Computed values

Q: What does HSE give for V_O + Cl near the interface of a-HfO2 on a-Al2O3 (0.1 angstroms inside the Al2O3 (amorphous) from interface 1) (remark: one site in one model)?
A: The net spin moment, q = +1 is 0.00 μB, the shortest bond length of the Cl atom, to Hf, charge state +1 is 2.424 angstrom and the intrinsic atomic orbital (IAO) partial charge of Cl in charge state +1 is -0.23 e.

Task: estimate the HSE result for oxygen vacancy (V_O) in the vicinity of the Al2SiO5/GaN(0001) interface (depth 3.3 Å in a-Al2SiO5 from interface 1 (Ga-face GaN (0001) against Al2SiO5), site coordinated by 2 Al and 1 Si) (remark: one site in one model).
Answer: net spin moment, q = +1 1 μB, minimum cross-vacancy Si-Al distance, q = +1 2.82 angstrom and largest atomic Hirshfeld spin population, on Si, charge state +1 0.41 μB

Q: What does HSE give for a Si vacancy with added 3 H near the interface of pseudomorphic Si0.5Ge0.5 on Si(001) (located in Si, interface 1 at a distance of 3.4 Å) (remark: one site in one model)?
A: The net spin moment, q = -1 is 0.00 μB.

Task: estimate the HSE result for a V_N–O complex near the Si3N4/polar Al0.25Ga0.75N interface (interface 2, Al0.25Ga0.75N (000-1) (N face)/amorphous Si3N4, d = 1.4 Å into the Si3N4) (remark: one site in one model).
Answer: net spin moment, q = 0 1 μB, shortest bond length of the O atom, to Si, charge state 0 1.620 angstrom, intrinsic atomic orbital (IAO) partial charge of O in charge state 0 -0.87 e and largest atomic Hirshfeld spin population, on Si, charge state 0 0.51 μB

Task: estimate the HSE result for the nitrogen-vacancy–fluorine complex near the interface of Al2O3-capped Al0.25Ga0.75N(0001) (4.0 Å inside Al0.25Ga0.75N from interface 1, Al2O3/Al0.25Ga0.75N on the (0001) Ga face) (remark: one site in one model).
Answer: net spin moment, q = 0 0.00 μB, shortest bond length of the F atom, to Al, charge state 0 1.778 angstrom and intrinsic atomic orbital (IAO) partial charge of F in charge state 0 -0.48 e

Q: What does HSE give for interstitial C near the nitrided SiO2/4H-SiC(11-20) interface (a-SiO2 at 0.9 Å from interface 2, charge state +2: 1 N, charge state -2: 1 H + 1 O + 2 Si) (remark: one site in one model)?
A: The net spin moment, q = +1 is 1 μB, the shortest bond length of the C atom, to O, charge state +1 is 1.172 angstrom, the intrinsic atomic orbital (IAO) partial charge of C in charge state +1 is -0.03 e and the largest atomic Hirshfeld spin population, on O, charge state +1 is 0.38 μB.

Task: estimate the HSE result for N substituting for O near the a-HfO2/a-InGaZn4O7 interface (interface 2, depth 0.7 Å into a-HfO2, 3 hafnium neighbors) (remark: one site in one model).
Answer: net spin moment, q = +2 1 μB, shortest bond length of the N atom, to O, charge state +2 1.339 angstrom, intrinsic atomic orbital (IAO) partial charge of N in charge state +2 -0.44 e and largest atomic Hirshfeld spin population, on N, charge state +2 0.50 μB

Task: estimate the HSE result for O_i point defect near the interface of a-Al2O3 on a-In3GaZn2O8 (amorphous Al2O3 layer, 1.3 Å away from interface 1, bonded to 2 oxygen when the charge is +2 and to 3 aluminum when it is -2) (remark: one site in one model; the defect moves or rebonds away from this site; its depth differs with its charge).
Answer: net spin moment, q = -2 0.00 μB, shortest bond length of the O atom, to Al, charge state -2 1.735 angstrom and intrinsic atomic orbital (IAO) partial charge of O in charge state -2 -0.90 e

Task: estimate the HSE result for a near-interface O vacancy with 2 N substituted for 2 O beside it, for amorphous HfO2 on amorphous In3GaZn2O8 (0.5 angstroms inside the In3GaZn2O8 (amorphous) from interface 1) (remark: one site in one model; involves a charge at which two N have bonded as N2 or its anion; the defect moves or rebonds away from this site).
Answer: net spin moment, q = +6 0.00 μB

Q: What does HSE give for B on Si's site with added H near the interface of pseudomorphic Si0.75Ge0.25 on Si(001) (located in Si, interface 1 at a distance of 3.4 Å) (remark: one site in one model; the passivant doesn't stay bonded at the defect)?
A: The net spin moment, q = -1 is 1 μB and the largest atomic Hirshfeld spin population, on H, charge state -1 is 0.17 μB.

Task: estimate the HSE result for an O vacancy with 2 N in place of 2 O beside it near the interface of amorphous Al2O3 on ZnO(11-20) (0.5 angstroms inside the Al2O3 (amorphous) from interface 1) (remark: one site in one model).
Answer: net spin moment, q = +2 0.00 μB

Q: What does HSE give for interstitial O in the near-interface region of the SiO2/GaN(1-100) system (in a-SiO2, 0.7 Å from interface 1, bonded to 2 Ga + 1 Si for q = +2 and 1 Ga + 1 Si for q = -2) (remark: one site in one model)?
A: The net spin moment, q = -2 is 0.00 μB, the shortest bond length of the O atom, to Si, charge state -2 is 1.587 angstrom and the intrinsic atomic orbital (IAO) partial charge of O in charge state -2 is -0.91 e.